DFT results

amorphous InGaZnO₄, O atom (bonded to 2 In, 1 Ga and 1 Zn at 1.87 to 2.38 Å), defect-free, quenched sample 3
functional: LAK on r2SCAN geometries
remark: such values missed their lab check; a learned potential made the glass; the sign means little, as η is near 1
quadrupole coupling C_Q of ¹⁷O: -3.58 MHz

amorphous In-Ga-Zn-O (In:Ga:Zn = 2:2:1), O atom (bonded to 3 In and 1 Zn at 2.00 to 2.19 Å), defect-free, quenched sample 3
functional: r2SCAN with semicore states
remark: such values missed their lab check; a learned potential made the glass
quadrupole coupling C_Q of ¹⁷O: 1.35 MHz

amorphous In-Ga-Zn oxide (In:Ga:Zn = 3:1:1), O atom (bonded to 2 In, 1 Ga and 1 Zn; 3.83 Å from the defect) at interstitial H (charge -1; as a hydroxyl; nearest metals In at 2.5 Å, Zn at 2.7 Å, In at 2.7 Å, In at 2.8 Å and Zn at 3.1 Å)
functional: LAK on r2SCAN geometries
remark: such values missed their lab check; a learned potential made the glass; it may ionize in a larger cell; metals trap two of the electrons, and in HSE06 such forms are almost never as stable as charge +1
quadrupole coupling C_Q of ¹⁷O: -1.92 MHz

amorphous In-Ga-Zn oxide (In:Ga:Zn = 4:2:3), O atom (bonded to 1 In and 2 Ga at 1.87 to 2.09 Å), defect-free, quenched sample 4
functional: r²SCAN
remark: such values missed their lab check; a learned potential made the glass
quadrupole coupling C_Q of ¹⁷O: 4.38 MHz
field-gradient asymmetry η: 0.47

amorphous In-Ga-Zn-O (In:Ga:Zn = 10:1:1), O atom (bonded to 4 In; 3.74 Å from the defect) at interstitial H (charge +1; as a hydroxyl; nearest metals In at 2.6 Å, In at 2.6 Å, In at 3.0 Å, In at 3.1 Å and In at 3.2 Å)
functional: HSE06 on r2SCAN geometries
remark: such values missed their lab check; a learned potential made the glass; includes a lasting rearrangement of the glass
quadrupole coupling C_Q of ¹⁷O: 1.18 MHz

amorphous In-Ga-Zn-O (In:Ga:Zn = 2:1:1), O atom (bonded to 2 Ga and 1 Zn; 3.07 Å from the defect) at an O vacancy holding one H (charge -1; as H on metal; the missing O was bonded to 2 In and 1 Ga; nearest metals Ga at 1.5 Å, In at 1.7 Å, In at 2.3 Å, Ga at 3.8 Å and In at 3.9 Å)
functional: LAK on r2SCAN geometries
remark: such values missed their lab check; a learned potential made the glass; metals trap two of the electrons, and in HSE06 such forms are almost never as stable as charge +1; the sign means little, as η is near 1
quadrupole coupling C_Q of ¹⁷O: 4.48 MHz

indium zinc oxide (amorphous, 2 In per 1 Zn), O atom (bonded to 2 In and 2 Zn; 3.97 Å from the defect) at an O vacancy holding one H (charge -1; as H on metal; the missing O was bonded to 3 In and 1 Zn; nearest metals Zn at 1.8 Å, In at 1.8 Å, In at 2.2 Å, Zn at 2.9 Å and In at 3.2 Å)
functional: HSE06 on r2SCAN geometries
remark: such values missed their lab check; a learned potential made the glass; it may ionize in a larger cell; metals trap two of the electrons, and in HSE06 such forms are almost never as stable as charge +1; the sign means little, as η is near 1
quadrupole coupling C_Q of ¹⁷O: 3.27 MHz

gallium zinc oxide (amorphous, 5 Ga per 1 Zn), O atom (bonded to 3 Ga; 2.33 Å from the defect) at interstitial H (charge +1; as a hydroxyl; nearest metals Ga at 2.5 Å, Zn at 2.6 Å, Ga at 2.8 Å, Ga at 3.4 Å and Zn at 3.5 Å)
functional: LAK on r2SCAN geometries
remark: such values missed their lab check; a learned potential made the glass; includes a lasting rearrangement of the glass
quadrupole coupling C_Q of ¹⁷O: 2.61 MHz

indium gallium oxide (amorphous, 1 In per 1 Ga), O atom (bonded to 3 Ga; 2.46 Å from the defect) at an O vacancy holding one H (charge +1; as H on metal; the missing O was bonded to 2 In and 2 Ga; nearest metals In at 2.2 Å, Ga at 2.4 Å, Ga at 2.4 Å, In at 2.8 Å and Ga at 3.4 Å)
functional: LAK on r2SCAN geometries
remark: such values missed their lab check; a learned potential made the glass
quadrupole coupling C_Q of ¹⁷O: 6.27 MHz

gallium zinc oxide (amorphous, 1 Ga per 2 Zn), O atom (bonded to 1 Ga and 3 Zn; 2.65 Å from the defect) at an O vacancy holding one H (charge +1; as H on metal; the missing O was bonded to 2 Ga and 1 Zn; nearest metals Ga at 1.7 Å, Zn at 2.9 Å, Ga at 3.0 Å, Zn at 3.4 Å and Zn at 3.4 Å)
functional: HSE06 on r2SCAN geometries
remark: such values missed their lab check; a learned potential made the glass
quadrupole coupling C_Q of ¹⁷O: 2.40 MHz

amorphous Ga2O3, O atom (bonded to 3 Ga at 1.78 to 1.94 Å), defect-free, quenched sample 3
functional: HSE06 on r2SCAN geometries
remark: such values missed their lab check; a learned potential made the glass
quadrupole coupling C_Q of ¹⁷O: 6.30 MHz

amorphous In-Ga-Zn-O (In:Ga:Zn = 2:3:1), O atom (bonded to 1 In, 1 Ga and 2 Zn; 2.56 Å from the defect) at an O vacancy (charge 0; the missing O was bonded to 1 In and 2 Ga; nearest metals Ga at 1.4 Å, Ga at 1.7 Å, In at 2.3 Å, Ga at 3.5 Å and Zn at 3.6 Å)
functional: LAK on r2SCAN geometries
remark: such values missed their lab check; a learned potential made the glass
quadrupole coupling C_Q of ¹⁷O: 3.13 MHz

amorphous In-Ga-Zn-O (In:Ga:Zn = 1:2:1), O atom (bonded to 3 Ga; 2.56 Å from the defect) at interstitial H (charge +1; as a hydroxyl; nearest metals In at 2.7 Å, Ga at 2.9 Å, In at 2.9 Å, Ga at 3.2 Å and Ga at 3.3 Å)
functional: r²SCAN
remark: such values missed their lab check; a learned potential made the glass; includes a lasting rearrangement of the glass
quadrupole coupling C_Q of ¹⁷O: 5.39 MHz
field-gradient asymmetry η: 0.07

indium gallium oxide (amorphous, 1 In per 2 Ga), O atom (bonded to 2 In and 1 Ga; 2.82 Å from the defect) at an O vacancy (charge 0; the missing O was bonded to 1 In and 2 Ga; nearest metals Ga at 1.4 Å, Ga at 2.0 Å, In at 2.1 Å, Ga at 3.4 Å and Ga at 3.4 Å)
functional: HSE06 on r2SCAN geometries
remark: such values missed their lab check; a learned potential made the glass
quadrupole coupling C_Q of ¹⁷O: 4.29 MHz

amorphous In-Ga-Zn-O (In:Ga:Zn = 1:3:2), O atom (bonded to 2 Ga and 1 Zn at 1.84 to 2.04 Å), defect-free, quenched sample 1
functional: HSE06 on r2SCAN geometries
remark: such values missed their lab check; a learned potential made the glass
quadrupole coupling C_Q of ¹⁷O: -5.45 MHz

amorphous In-Ga-Zn-O (In:Ga:Zn = 2:1:2), O atom (bonded to 1 In and 2 Zn; 3.52 Å from the defect) at an O vacancy holding one H (charge +1; as H on metal; the missing O was bonded to 1 In, 1 Ga and 1 Zn; nearest metals Ga at 1.6 Å, Zn at 2.0 Å, In at 2.4 Å, Zn at 3.5 Å and Zn at 3.7 Å)
functional: HSE06 on r2SCAN geometries
remark: such values missed their lab check; a learned potential made the glass
quadrupole coupling C_Q of ¹⁷O: 3.89 MHz